First-principles data

Calculations on WCu3As2 [P-4m2, No. 115] with HSE (remark: without LO-TO splitting) yield an ω_max(Γ) of 249 cm^-1.

Calculations on In3Sc6P2N [C2/m, No. 12] with SOGGA11 yield a formation energy per atom of -1.09 eV/atom.